DFT results

We ran optB88-vdW//r2SCAN+rVV10 on the reaction MoCl5 → MoCl4* + Cl* at a full inhibitor layer of aniline (bound by aniline + OH* → C6H6N* + H2O; 2.3 per nm²), less one molecule per cell, on hydroxylated m-ZrO2(-111) surface (4.5 bridging OH/nm²) (1.33 nm² supercell) (remark: not checked against measurements) and found that its apparent barrier (transition state vs. separated reactants) is -1.88 eV, its E_TS − E_IS, with the adsorbed state as initial state (IS) is 0.51 eV, its shift of the transition-state energy by the inhibitor, inhibited less uninhibited surface, each at its best site is 0.84 eV and its ΔE, separated reactants → adsorbed products is -2.48 eV.
When the reaction O-H* + Ru(chd)(CO)3 → O-Ru(CO)3(chd·H)* (Ru(chd)(CO)3 = tricarbonyl(1,3-cyclohexadiene)ruthenium) at a full inhibitor layer of trimethoxy(propyl)silane (bound by Si(nPr)(OMe)3 + H* → SiC5H13O2* + CH4O; 2.8 per nm²) on amorphous SiO2 with 4.1 OH per 100 Å² of surface (1.45 nm² supercell) is calculated with HSE06-D3(BJ)//r2SCAN+rVV10 (remark: not checked against measurements; from a constrained structure, not a true saddle; one patch of a glass that a learned potential made; the slab has a lower form), the apparent barrier (transition state vs. separated reactants) is 5.65 eV, the E_TS − E_IS, with the adsorbed state as initial state (IS) is 6.25 eV and the shift of the transition-state energy by the inhibitor, inhibited less uninhibited surface, each at its best site is 5.79 eV.
When the reaction B-C + H2O → B-OH + H-C of one molecule with one B-C bond in amorphous SiBCN with 8 at.% H (Si28B24N54C8H10 model) (for a single 1.59 Å bond selected for its low transition-state energy, attacked B coordinated by 2 N and 1 C, leaving C by 3 B and 1 Si at 99°, 116° and 126° to that bond) is calculated with PBE0-D3(BJ) on r2SCAN+rVV10 geometries (remark: barely checked against measurements; the glass is a bond-switching model; this glass's gap and easiest reactions may be those of defects; probably about 0.2 eV too low, to judge by coupled cluster on molecules), the E_TS (vs. free gas + empty glass) is -0.09 eV and the activation energy E_a from the lowest-energy pre-reaction state at the bond is 1.11 eV.
We ran rev-vdW-DF2//r2SCAN+rVV10 on the reaction Ru(EtCp)2 → C14H17Ru* + H* (by C-H scission; Ru(EtCp)2 = bis(ethylcyclopentadienyl)ruthenium) at a full inhibitor layer of butylamine (bound by BuNH2 → C4H10N* + ½ H2; 2.5 per nm²) on clean Ru(0001) surface (1.57 nm² supercell) (remark: not checked against measurements; an unconfirmed saddle) and found that its apparent barrier (transition state vs. separated reactants) is 0.43 eV, its E_TS − E_IS, with the adsorbed state as initial state (IS) is 1.19 eV and its shift of the transition-state energy by the inhibitor, inhibited less uninhibited surface, each at its best site is 2.27 eV.
When the reaction Hf(NMe2)4 → C8H23HfN4* + H* (by C-H scission; Hf(NMe2)4 = tetrakis(dimethylamido)hafnium) at a full inhibitor layer of methanesulfonic acid (bound by MeSO3H → CH3SO3* + ½ H2; 6.1 per nm²) on clean W(110) surface (1.48 nm² supercell) is calculated with r2SCAN+rVV10 (remark: not checked against measurements; an inhibitor lifts off the surface, over an unknown barrier; an unconfirmed saddle; includes a rearrangement of the surface; the inhibitors move aside, over an unknown barrier), the apparent barrier (transition state vs. separated reactants) is 0.63 eV, the E_TS − E_IS, with the adsorbed state as initial state (IS) is 1.42 eV and the shift of the transition-state energy by the inhibitor, inhibited less uninhibited surface, each at its best site is 4.25 eV.
When the reaction [C2F3O2]* + Hf(NMe2)4 → NMe2* + [C2F3O2]Hf(NMe2)3* (Hf(NMe2)4 = tetrakis(dimethylamido)hafnium) at a full inhibitor layer of CF3COOH (bound by CF3COOH + OH* → C2O2F3* + H2O; 4.2 per nm²), less one molecule per cell, on amorphous HfO2 with 6.7 OH per 100 Å² of surface (1.19 nm² supercell) is calculated with rev-vdW-DF2//r2SCAN+rVV10 (remark: not checked against measurements; from a constrained structure, not a true saddle; one patch of a glass that a learned potential made; the constraint may raise the top), the apparent barrier (transition state vs. separated reactants) is -0.18 eV and the E_TS − E_IS, with the adsorbed state as initial state (IS) is 0.53 eV.
When the reaction MoOF4 → MoOF3* + F* at a full inhibitor layer of butanethiol (bound by BuSH → C4H9S* + ½ H2; 5.6 per nm²) on pristine TiN(100) (1.78 nm² supercell) is calculated with r2SCAN+rVV10 (remark: not checked against measurements; other bonds change too; the inhibitors move aside, over an unknown barrier; the reference layer relaxed to a lower form; the top may be a constrained point on the way into the layer), the apparent barrier (transition state vs. separated reactants) is 0.52 eV and the shift of the transition-state energy by the inhibitor, inhibited less uninhibited surface, each at its best site is 4.57 eV.
When the reaction RuO4 → RuO3* + O* at a full inhibitor layer of methanethiol (bound by MeSH → CH3S* + ½ H2; 6.1 per nm²), less one molecule per cell, on clean Cu(111) surface (1.48 nm² supercell) is calculated with optB88-vdW//r2SCAN+rVV10 (remark: not checked against measurements; an unconfirmed saddle; the inhibitors move aside, over an unknown barrier), the apparent barrier (transition state vs. separated reactants) is -1.46 eV, the E_TS − E_IS, with the adsorbed state as initial state (IS) is 0.93 eV and the shift of the transition-state energy by the inhibitor, inhibited less uninhibited surface, each at its best site is 0.44 eV.